Computed values

Q: What does HSEsol give for the (110) face of M-type gadolinium orthotantalate (t_film = 14.4 Å)?
A: The largest spin moment on one atom is 6.938 μB.

Task: estimate the GGA-PBEsol result for Sb substituting for Ca in CaSn2Se3 (C2/m) (1 in 5).
Answer: lattice constant a 7.290 Å, lattice constant b 12.67 Å, lattice constant c 4.197 Å, mean distance from the doped site to its 6 nearest neighbours 2.904 Å and change in volume per atom 0.145 %

Q: What does BLYP give for the (11-20) face of rhombohedral MgCN2 (magnesium carbodiimide) (R-3m) (t_film = 9.8 Å)?
A: The ionization potential is 5.27 eV.

Q: What does r2SCAN+rVV10 give for the (11-20) face of rhombohedral IrRh2CoAl4 (R-3m) (t_film = 6.2 Å)?
A: The largest spin moment on one atom is 1.504 μB.

Task: estimate the r2SCAN+rVV10 result for a Sc_Ni center in B2 nickel monoaluminide (substituted fraction x = 1/16).
Answer: density of states within about 0.4 eV of the Fermi level 0.476 states/eV per atom

Task: estimate the r2SCAN meta-GGA result for a Se_S^{0} center (next to 6 Cd) in trigonal Cd2SnS2Se (P3m1) (24 atoms per supercell).
Answer: mean outward shift of the defect site's first shell of neighbours 0.046 Å and largest shift of a host atom 0.051 Å

Q: What does GGA-PBEsol give for a V_Zr^{0} center (8-fold site) in tetragonal Zr3RuFe2 (P4/mmm) (24 atoms per supercell)?
A: The net spin moment of the cell is 0.000 μB and the largest spin moment on one atom is 0.000 μB.

Task: estimate the r2SCAN meta-GGA result for a neutral Ti vacancy in Zr3Ti3Ge2P (P-62m) (27-atom cell).
Answer: mean outward shift of the defect site's first shell of neighbours -0.018 Å and largest shift of a host atom 0.092 Å

Q: What does GGA-PBEsol give for tetragonal Ti4In2C (I4_1/amd)?
A: The energy of formation is -0.50 eV per atom.

Task: estimate the rev-vdW-DF2 result for a V_Ga^{0} center in orthorhombic LaGaSe2 (Pmn2_1) (vs. pure elements, 32 atoms/cell) (remark: doubtful: it includes the strain energy of another functional's geometry).
Answer: defect formation energy 1.30 eV

Q: What does GGA-PBEsol give for the (101) face of tetragonal Pd5Cu4 (I4/mmm) (t_film = 6.7 Å)?
A: The work function is 5.01 eV.

Q: What does HSE06 hybrid DFT give for the (100) face of tetragonal CaNiO3 (I4/mcm) (t_film = 5.0 Å) (remark: doubtful)?
A: The theoretical smallest direct gap is 0.593 eV.

Q: What does vdW-DF-C09 give for As substituting for S (site 1 of 3) in Ag2CdSiS4 (Pmn21) (1 in 16) (remark: doubtful: it includes the strain energy of another functional's geometry)?
A: The substitution energy is 1.98 eV.

Q: What does SevenNet-0+D3(BJ) (machine-learned potential) give for an As_S center (site 4 of 4) in trigonal W3MoS4Se2Te2 (P3m1) (substituted fraction x = 1/16)?
A: The substitution energy is 1.35 eV.

Task: estimate the GGA-PBEsol result for Sn substituting for Pb (site 3 of 3) in Pb3Cd4S5Se2 (P1) (1 in 6).
Answer: lattice constant a 3.998 Å, lattice constant b 6.938 Å, lattice constant c 12.03 Å, mean distance from the doped site to its 6 nearest neighbours 2.890 Å and change in volume per atom -0.529 %

Task: estimate the N12 result for monoclinic Zn8S6TeSe (Pm).
Answer: hole mass (harmonic mean over directions) 0.343 m_e and median energy of the optical transitions 6.022 eV